Compound, System, Functional, Remark, "Static energy of sublimation ΔE_sub, phonons and molecular vibrations excluded [kJ/mol]", Sublimation enthalpy at 298 K from the static energy with a −2RT correction [kJ/mol], E_coh (relative to isolated molecules at the in-crystal geometry) [kJ/mol], Energy change on relaxing an isolated molecule from its crystal geometry [kJ/mol]
solid Ti(C14H18Si2)(NEt2)2 (C14H18Si2 has SMILES C[Si]1(C)c2ccc[c-]2[Si](C)(C)c2ccc[c-]21), "molecular crystal, space group P21/c, 4 formula units per primitive cell, hypothetical packing copied from the Zr analogue", rev-vdW-DF2, this method missed its lab check on differences between like compounds; the molecule's bonding changes as it leaves the crystal; this functional's sublimation energies depend on the pseudopotentials, 120.0, 115.1, 154.5, -34.4